{"compound": "orthorhombic ZnSiN₂", "space_group": "Pna2₁", "system": "biaxially strained by +1.6% in the (010) plane", "method": "r²SCAN", "theoretical smallest valence-to-conduction band gap at the same k-point [eV]": 3.966}
{"compound": "cubic TiS2", "space_group": "Fd-3m", "system": "+0.75% biaxial strain in the (001) plane", "method": "MACE-MPA-0 (machine-learned potential)", "E(ε) − E(0) [meV/atom]": 0.383, "average in-plane stress (tensile positive) [GPa]": 0.396}
{"compound": "ordered Hg₀.₅Zn₀.₅S", "space_group": "P3m1", "method": "PBE+D3(BJ)", "frequency of the lowest Γ-point optical mode (negative values denote imaginary frequencies) [1/cm]": 35.95}
{"compound": "In3AlN3Sb", "space_group": "Pm", "method": "PET-OMat-S (machine-learned potential)", "frequency of the lowest Γ-point optical mode (negative values denote imaginary frequencies) [1/cm]": 46.95}
{"compound": "CuGaI₄", "space_group": "I-4", "system": "biaxially strained by +2.25% in the (001) plane", "method": "GGA-PBE", "electron band mass [m₀]": 0.81}
{"compound": "V4GaS8", "space_group": "F-43m", "system": "+2.4% uniaxial strain along [001]", "method": "GGA-PBE", "ρ_calc [g/cm^3]": 3.782, "mean nearest-neighbour (NN) spacing [Å]": 2.307, "d_min(S–first shell) [Å]": 2.305, "first-shell S bond distance (max.) [Å]": 2.582, "mean strain normal to the load axis [%]": -0.629}
{"compound": "hexagonal close-packed Ag", "system": "(0001) plane strained biaxially by +3%, remaining dimensions unchanged", "method": "GFN1-xTB (tight binding)", "E(ε) − E(0) [meV/atom]": 22.61, "average in-plane stress (tensile positive) [GPa]": 5.854}
{"compound": "GaSc₃O₆", "space_group": "R-3", "method": "MACE-MPA-0 (machine-learned potential)", "average volume per atom [A^3/atom]": 12}
{"compound": "ordered Cd₀.₆₂₅Hg₀.₃₇₅S₀.₅Se₀.₅", "space_group": "R3m", "method": "PET-OMat-S (machine-learned potential)", "Hill-averaged shear modulus GH [GPa]": 15.89, "polycrystalline Young's modulus (Hill) [GPa]": 42.81, "elastic tensor component C11 [GPa]": 72.86, "elastic tensor component C12 [GPa]": 35.24, "elastic tensor component C13 [GPa]": 31.60, "elastic tensor component C33 [GPa]": 78.30}
{"compound": "AgPb₃", "space_group": "Pm-3m", "method": "LDA", "density of states within about 0.2 eV of the Fermi energy [states/eV per atom]": 0.584}
{"compound": "Ru₅Pt₃", "space_group": "P-6m2", "system": "biaxially strained by +0.8% in the (0001) plane", "method": "r²SCAN", "relative change in the (0001) interplanar spacing [%]": -0.640}
{"compound": "CuAlNBr", "space_group": "R3m", "method": "PET-OMat-S (machine-learned potential)", "K0 [GPa]": 44}
{"compound": "Bi2RuFeO6", "space_group": "R3", "system": "+3.6% uniaxial strain along [0001]", "method": "r²SCAN", "density of states within about 0.2 eV of the Fermi energy [states/eV per atom]": 0.588, "electron spin polarization in an energy window around EF [%]": 4.95, "highest spin magnetic moment among all atomic sites [μB]": 3.923}
{"compound": "Hf₃Si₃N₈", "space_group": "R-3m", "method": "PET-MAD-S 1.6+D3(BJ) (machine-learned potential)", "K0 [GPa]": 242}
{"compound": "KCNTe", "space_group": "Pbcm", "method": "GGA-PBEsol", "electron band mass [m₀]": 0.79}
{"compound": "ordered InSb₀.₂₅P₀.₇₅", "space_group": "P-43m", "system": "biaxially strained by +2.4% in the (001) plane", "method": "GFN1-xTB (tight binding)", "E(ε) − E(0) [meV/atom]": 5.757, "average in-plane stress (tensile positive) [GPa]": 1.367}
{"compound": "In₃Al₂GaO₉", "space_group": "P-3m1", "method": "MACE-MPA-0 (machine-learned potential)", "remark": "without LO-TO splitting", "highest Γ-point phonon frequency [1/cm]": 791}
{"compound": "GeSi₁₃", "space_group": "Cm", "method": "GGA-PBEsol", "ΔHf [eV/atom]": 0.0}
{"compound": "TiMoS₂Se₂", "space_group": "P3m1", "method": "PET-MAD-S 1.6 (machine-learned potential)", "remark": "doubtful: it includes the strain energy of another functional's geometry", "ΔHf [eV/atom]": -1.0}
{"compound": "LaYO₃", "space_group": "P3m1", "system": "(0001) plane strained biaxially by +2.4%, remaining dimensions unchanged", "method": "GGA-PBE", "frequency of the lowest Γ-point optical mode (negative values denote imaginary frequencies) [1/cm]": 105.5, "direction-averaged optical dielectric constant": 4.599, "long-wavelength refractive index n∞ averaged over polarisation directions": 2.145}
{"compound": "HfSiC₂", "space_group": "P3m1", "method": "SevenNet-0 (machine-learned potential)", "remark": "without LO-TO splitting", "highest Γ-point phonon frequency [1/cm]": 807}
{"compound": "LaYNb₂O₈", "space_group": "C2", "system": "ε_[010] = -0.5%, uniaxial", "method": "GGA-PBE", "E(ε) − E(0) [meV/atom]": 0.128, "applied uniaxial stress (σ > 0 for tension) [GPa]": -0.681}
{"compound": "MgCdSe2", "space_group": "R3m", "system": "-0.5% biaxial strain in the (10-10) plane", "method": "PBE0@PBE", "theoretical E_gap [eV]": 2.7}
{"compound": "Hf₄CN₃", "space_group": "Pmmm", "method": "SevenNet-l3i5 (machine-learned potential)", "ΔHf [eV/atom]": -1.6}
{"compound": "ordered Ge₀.₂₅Si₀.₇₅O₂", "space_group": "C2/m", "method": "r²SCAN", "electron band mass [m₀]": 0.46}
{"compound": "CoCuGe₂", "space_group": "Pnnm", "method": "GGA-PBE", "density of states within about 0.2 eV of the Fermi energy [states/eV per atom]": 0.595}
{"compound": "4H-SiC", "system": "biaxially strained by +1% in the (11-20) plane", "method": "GGA-PBEsol", "E(ε) − E(0) [meV/atom]": 3.453, "average in-plane stress (tensile positive) [GPa]": 5.351}
{"compound": "InGa₂BN₄", "space_group": "P3m1", "method": "GGA-PBE", "average volume per atom [A^3/atom]": 11}
{"compound": "FeSi₂", "space_group": "P4/mmm", "system": "ε_[100] = -0.75%, uniaxial", "method": "PET-OMat-S (machine-learned potential)", "E(ε) − E(0) [meV/atom]": 0.703, "applied uniaxial stress (σ > 0 for tension) [GPa]": -2.345}
{"compound": "ordered Cs₀.₅Rb₀.₅Cl", "space_group": "P4/mmm", "system": "biaxially strained by -1% in the (001) plane", "method": "RPBE", "remark": "doubtful", "hole effective mass (harmonic mean over directions) [m₀]": 1.693}
{"compound": "Ge2SSe", "space_group": "P4/mmm", "method": "LDA", "frequency of the lowest Γ-point optical mode (negative values denote imaginary frequencies) [1/cm]": -101.8}
{"compound": "ordered NbMoGe₀.₅Si₃.₅", "space_group": "P4mm", "method": "PET-MAD-S 1.6 (machine-learned potential)", "ΔHf [eV/atom]": -0.4}